{"formula": "α-cristobalite SiO2(101) with OSiMe3 and OH coverages of 2.4 and 2.4 nm⁻²", "case": "C atom (in a molecule with no bond to the surface; bonded to 3 H and C) of intact adsorbed EtOH, coverage 0.61 per nm²", "xc": "r2SCAN+rVV10", "remark": "one of several forms of this termination", "C-H bond distance [Å]": 1.09, "internuclear distance of the carbon-carbon bond [Å]": 1.51, "z − z(top heavy atom of the adsorbate-free surface) [Å]": 0.1}